Computed values

With r²SCAN, we obtain for the antimony 3d core state in CuYSb2 [P4/nmm] (reference: antimony, in space group 166) a binding energy with respect to E_F of 527.65 eV, a XPS chemical shift of -0.55 eV, an initial-state shift of -0.65 eV and a screening contribution to the core-level shift of 0.10 eV.
Calculations on the oxygen 1s core state in Mo3Al2O12 [Pbcn] with HSE06 yield a core-level-to-VBM binding energy difference of 526.97 eV.
Calculations on FeSrOS [P2_1/m] with r2SCAN and HSE06 yield a static dielectric constant κ of 17.4.
With r2SCAN + spin-orbit coupling, we obtain for Ba2TeSe3 [Immm] (remark: The undoped crystal's own electrons and holes change the coefficient by 10 μV/K or more up to 10²¹ per cm³ at 300 K, up to 10²¹ at 600 K and up to 10²¹ at 900 K, and the second set's often at heavier doping and lower temperature too. Those values, of which some even have their sign reversed, hang on the overlap, and on giving electrons and holes the same relaxation time. r2SCAN can close a real gap. HSE06 gives these bands no gap) a σ/τ at zero doping and T = 300 K of 260 ×10¹⁸ per Ω m s, a σ/τ at zero doping and T = 600 K of 270 ×10¹⁸ per Ω m s and a σ/τ at zero doping and T = 900 K of 260 ×10¹⁸ per Ω m s.
Calculations on Al4Pt3IrLa2 [P-4m2] with PBEsol + spin-orbit coupling yield a high-energy cut-off of the phonon spectrum of 46 meV.
With r2SCAN + spin-orbit coupling, we obtain for free holes in ScSr2O3F [P4/nmm] a maximum power factor divided by relaxation time at 300 K of 9.0 ×10¹⁰ W/(m K² s), a maximum power factor divided by relaxation time at 600 K of 22 ×10¹⁰ W/(m K² s) and a maximum power factor divided by relaxation time at 900 K of 43 ×10¹⁰ W/(m K² s).
Calculations on CdMgSe2 [Pc] with r2SCAN+rVV10 yield a largest phonon frequency in the Brillouin zone of 329 cm-1, a highest zone-centre LO frequency of 329 cm-1, an average phonon frequency of 153 cm-1, a Debye temperature from the mean phonon frequency of 293 K, a largest frequency gap in the phonon band structure of 32 cm-1 and a vibrational zero-point energy of 28.4 meV/atom.
With r2SCAN+U and HSE06, we obtain for IrCrF6 [R-3] a frequency of the strongest IR mode of 537 cm-1, a band strength A of the most intense IR absorption of 1589 km/mol, a ΣI_IR of 2735 km/mol and a highest LO frequency of the IR-active modes of 674 cm-1.
With r²SCAN, we obtain for PtBa [P6_3/mmc] a ħω_p,a of 2.2 eV and a c-axis plasma frequency of 2.5 eV.
Calculations on Y5La11O24 [C2] with HSE06 yield an ε_∞ of 3.69, a real part of the refractive index of 1.92, an optical anisotropy Δn of 0.002, a normal-incidence reflectivity from ε_∞ of 0.099 and an electronic polarizability α_e of 78.1 Å³ per formula unit.
Calculations on Ba3MgSi2 [Ibam] (at 300 K) with r²SCAN yield a phonon frequency below which 50% of the heat is carried for a grain size of 100 nm of 40 cm-1 and a phonon frequency below which 90% of the heat is carried for a grain size of 100 nm of 87 cm-1.
With r2SCAN + spin-orbit coupling, we obtain for free carriers (electrons) in GaCdSbTe [R3m] (remark: The undoped crystal's own electrons and holes change the coefficient by 10 μV/K or more up to 10¹⁸ per cm³ at 600 K and up to 10¹⁸ at 900 K, and the second set's often at heavier doping and lower temperature too. Those values hang on the gap, and on giving electrons and holes the same relaxation time. r2SCAN usually makes a gap too narrow. HSE06 gives these bands a gap of 0.41 eV) a thermopower S with 1e+18 carriers/cm³ at 600 K of -140 uV/K and a thermopower S with 1e+19 carriers/cm³ at 600 K of -96 uV/K.